Simulation summary

With HISS + one-dimensional multiphonon theory with HSE06 coupling, we obtain for Tc on Ge's site in rutile GeO2 (P42/mnm) (net spin 2 μB at charge +1 and 3 μB at charge 0) (remark: from an extrapolated curve; depends on where the coupling is taken; such values missed their lab check badly, and real capture can be far faster) a hole-capture cross section of the 0 charge state at 300 K, direct multiphonon process of 2.3e-19 cm².
Calculations on O on N's site next to a vacancy of N in β-Si3N4 (P63/m) (on the N site with 3 Si neighbours at a mean 1.73 Å and the N site with 3 Si neighbours at a mean 1.74 Å, net spin 0 μB at charge 0 and 1 μB at charge -1, in a metastable form at charge 0) with DD-r2SCAN + one-dimensional multiphonon theory with HSE06 coupling (remark: from an extrapolated curve; such values missed their lab check badly, and real capture can be far faster) yield a direct non-radiative multiphonon capture cross-section for electrons at 300 K, defect initially in charge state 0 of 2.7e-22 cm².
Calculations on Cr on the Ti site (Cr<sub>Ti</sub>) in rutile (TiO<sub>2</sub>) (spin-polarized, total moment 0 μB at charge state +2 and 1 μB at charge state +1) with HSE06 + one-dimensional multiphonon theory (remark: a lower electronic state was found; depends on the cell's size; from an extrapolated curve; other routes probably dominate; such values missed their lab check badly, and real capture can be far faster) yield a direct non-radiative multiphonon capture cross-section for electrons at 300 K, defect initially in charge state +2 of 2e-23 cm², a direct non-radiative multiphonon capture cross-section for electrons at 150 K, defect initially in charge state +2 of 3.2e-24 cm², a direct non-radiative multiphonon capture cross-section for electrons at 450 K, defect initially in charge state +2 of 1.7e-22 cm², a direct multiphonon electron capture coefficient at 300 K for the defect in charge state +2 of 2.5e-16 cm³/s and a thermal activation energy of σ<sub>n</sub> near 300 K, electron capture at q = +2 of 0.11 eV.
Calculations on Bi on Al's site in rhombohedral LaAlO3 (net spin 0 μB at charge +2 and 1 μB at charge +1) with HISS + one-dimensional multiphonon theory with HSE06 coupling (remark: one charge is never the lowest (negative U); other routes probably dominate; such values missed their lab check badly, and real capture can be far faster) yield a direct non-radiative multiphonon capture cross-section for electrons at 300 K, defect initially in charge state +2 of 5.8e-19 cm².
Calculations on the vacancy-P pair (V<sub>Ga</sub>–P<sub>N</sub>) in wurtzite GaN (P6<sub>3</sub>mc, No. 186) (spin-polarized, total moment 1 μB at charge state -2 and 0 μB at charge state -3) with HSE06 + one-dimensional multiphonon theory (remark: the same atoms are lower as another defect; such values missed their lab check badly, and real capture can be far faster) yield a direct non-radiative multiphonon capture cross-section for electrons at 300 K, defect initially in charge state -2 of 8.1e-20 cm², a direct non-radiative multiphonon capture cross-section for electrons at 150 K, defect initially in charge state -2 of 1.3e-20 cm², a direct non-radiative multiphonon capture cross-section for electrons at 450 K, defect initially in charge state -2 of 1.7e-19 cm², a direct multiphonon electron capture coefficient at 300 K for the defect in charge state -2 of 2.1e-12 cm³/s and a thermal activation energy of σ<sub>n</sub> near 300 K, electron capture at q = -2 of 0.05 eV.
Calculations on vanadium on the Si site in 3C-SiC (F-43m, No. 216) (spin-polarized, total moment 1 μB at charge state 0 and 2 μB at charge state -1) with r2SCAN + one-dimensional multiphonon theory with HSE06 coupling (remark: one charge would lose its carrier to a band; other routes probably dominate; depends on where the coupling is taken; such values missed their lab check badly, and real capture can be far faster) yield a direct non-radiative multiphonon capture cross-section for electrons at 300 K, defect initially in charge state 0 of 1.8e-23 cm².
Calculations on interstitial F next to interstitial O in diamond cubic Si (Fd-3m) (net spin 1 μB at charge 0 and 0 μB at charge -1, in a metastable form at charge 0) with HSE06 + one-dimensional multiphonon theory (remark: one charge is never the lowest (negative U); from an extrapolated curve; near or past the s-wave limit, so it only shows fast capture; such values missed their lab check badly, and real capture can be far faster) yield a hole-capture cross section of the -1 charge state at 300 K, direct multiphonon process of 7.3e-13 cm², a hole-capture cross section of the -1 charge state at 150 K, direct multiphonon process of 1.7e-12 cm², a hole-capture cross section of the -1 charge state at 450 K, direct multiphonon process of 4.2e-13 cm², a C<sub>p</sub> (300 K, direct multiphonon capture, defect charge q = -1 before capture) of 1.1e-05 cm³/s and an E<sub>a</sub> of the hole-capture cross-section σ<sub>p</sub>(T) around 300 K (initial charge state q = -1) of -0.04 eV.
Calculations on the H-In pair (H<sub>i</sub>–In<sub>Hf</sub>) in monoclinic HfO<sub>2</sub> (P2<sub>1</sub>/c, No. 14) (total spin moment of 1 μB in the -1 charge state and 0 μB in the -2 charge state, with a metastable structure in the -1 charge state) with HSE06 + one-dimensional multiphonon theory (remark: one charge is never the lowest (negative U); the pair isn't bound at some charges; from an extrapolated curve; such values missed their lab check badly, and real capture can be far faster) yield a direct non-radiative multiphonon capture cross-section for electrons at 300 K, defect initially in charge state -1 of 1.2e-18 cm², a direct non-radiative multiphonon capture cross-section for electrons at 150 K, defect initially in charge state -1 of 2e-19 cm², a direct non-radiative multiphonon capture cross-section for electrons at 450 K, defect initially in charge state -1 of 2.6e-18 cm², a direct multiphonon electron capture coefficient at 300 K for the defect in charge state -1 of 1.1e-11 cm³/s and a thermal activation energy of σ<sub>n</sub> near 300 K, electron capture at q = -1 of 0.06 eV.
Calculations on Ni on the Y site (Ni<sub>Y</sub>) in cubic Y<sub>2</sub>O<sub>3</sub> (Ia-3, No. 206) (Y site surrounded by 6 O atoms averaging 2.28 Å away, m<sub>tot</sub>(q = -1) = 2 μB, m<sub>tot</sub>(q = -2) = 1 μB, q = -2 not in its ground-state configuration) with r2SCAN + one-dimensional multiphonon theory with HSE06 coupling (remark: a real capture probably passes through an excited state; one vibration describes it poorly; from an extrapolated curve; other routes probably dominate; such values missed their lab check badly, and real capture can be far faster) yield a direct non-radiative multiphonon capture cross-section for electrons at 300 K, defect initially in charge state -1 of 3.8e-24 cm².
Calculations on Ag on the Si site (Ag<sub>Si</sub>) in zinc blende SiGe (ordered compound, not a random alloy, M<sub>tot</sub>(q = 0) = 1 μB, M<sub>tot</sub>(q = -1) = 2 μB) with r2SCAN + one-dimensional multiphonon theory with HSE06 coupling (remark: the spin is unsure; the carrier changes its orbital on the way; from an extrapolated curve; other routes probably dominate; such values missed their lab check badly, and real capture can be far faster) yield a hole-capture cross section of the -1 charge state at 300 K, direct multiphonon process of 1.4e-18 cm².
With HISS + one-dimensional multiphonon theory with HSE06 coupling, we obtain for Ni on the Ga site (Ni<sub>Ga</sub>) in zinc blende GaSb (spin-polarized, total moment 2 μB at charge state -1 and 1 μB at charge state -2) (remark: from an extrapolated curve; other routes probably dominate; such values missed their lab check badly, and real capture can be far faster) a hole-capture cross section of the -2 charge state at 300 K, direct multiphonon process of 1.8e-20 cm².
With DD-r2SCAN + one-dimensional multiphonon theory with HSE06 coupling, we obtain for the vacancy-Ge pair (V<sub>O</sub>–Ge<sub>Al</sub>) in corundum (Al<sub>2</sub>O<sub>3</sub>) (spin-polarized, total moment 1 μB at charge state +2 and 0 μB at charge state +1) (remark: one charge is never the lowest (negative U); depends on where the coupling is taken; such values missed their lab check badly, and real capture can be far faster) a hole-capture cross section of the +1 charge state at 300 K, direct multiphonon process of 1.9e-21 cm².
Calculations on Ni on the Hf site (Ni<sub>Hf</sub>) in hafnon (HfSiO<sub>4</sub>) (spin-polarized, total moment 2 μB at charge state -2 and 1 μB at charge state -3) with HSE06 + one-dimensional multiphonon theory (remark: the carrier changes its orbital on the way; the repulsion is overstated; such values missed their lab check badly, and real capture can be far faster) yield a direct non-radiative multiphonon capture cross-section for electrons at 300 K, defect initially in charge state -2 of 1.9e-23 cm², a direct non-radiative multiphonon capture cross-section for electrons at 450 K, defect initially in charge state -2 of 3.1e-22 cm², a direct multiphonon electron capture coefficient at 300 K for the defect in charge state -2 of 8.9e-17 cm³/s and a thermal activation energy of σ<sub>n</sub> near 300 K, electron capture at q = -2 of 0.19 eV.
Calculations on the N-Mg pair (N<sub>O</sub>–Mg<sub>Zn</sub>) in monoclinic InGaZnO<sub>4</sub> (P2/m, No. 10) (cation-ordered cell, O site with 2 Ga + 2 Zn neighbours and average bond length 2.03 Å, M = 1 μB at charge 0, M = 0 μB at charge -1) with DD-r2SCAN + one-dimensional multiphonon theory with HSE06 coupling (remark: the pair isn't bound at some charges; such values missed their lab check badly, and real capture can be far faster) yield a direct non-radiative multiphonon capture cross-section for electrons at 300 K, defect initially in charge state 0 of 3.2e-15 cm².
With DD-r2SCAN + one-dimensional multiphonon theory with HSE06 coupling, we obtain for Zr on Si's site next to interstitial H in α-quartz SiO2 (P3221) (net spin 1 μB at charge 0 and 0 μB at charge -1, in a metastable form at charge -1) (remark: one charge is never the lowest (negative U); one vibration describes it poorly; such values missed their lab check badly, and real capture can be far faster) a direct non-radiative multiphonon capture cross-section for electrons at 300 K, defect initially in charge state 0 of 8e-14 cm².
Calculations on the O-H pair (O<sub>i</sub>–H<sub>i</sub>) in bixbyite In<sub>2</sub>O<sub>3</sub> (total spin moment of 1 μB in the +2 charge state and 0 μB in the +1 charge state, with a metastable structure in the +1 charge state) with r2SCAN + one-dimensional multiphonon theory with HSE06 coupling (remark: the pair isn't bound at some charges; the host also self-traps holes; from an extrapolated curve; the repulsion is overstated; such values missed their lab check badly, and real capture can be far faster) yield a hole-capture cross section of the +1 charge state at 300 K, direct multiphonon process of 7.3e-24 cm².